Calculated properties

Compound, Symmetry, Case, Method, Work function [eV]
La6IrSn2, P-62m, "(10-10) facet, 7.3 Å thick film", HSE06, 2.57
MnPt2Al4, R-3m, "(0001) facet, 13.5 Å thick film", LDA, 4.62
Zr2W2C3, R-3m, "(11-20) facet, 6.3 Å thick film", HSE06, 3.31
Mg3Y3CuZn2, P-62m, "(10-10) facet, 12.8 Å thick film", HISS, 3.05
La2AgIn3, P3m1, "(11-20) facet, 7.3 Å thick film", r²SCAN+SOC, 3.63
Mg3RhPt2, P-3m1, "(10-10) surface, 7.6 Å film", HSE06, 3.94
La6Al7, R-3m, "(10-11) surface, 14.9 Å film", r²SCAN, 2.81
Pt2AuCu, R-3m, "(11-20) surface, 12.4 Å film", PBEsol, 5.19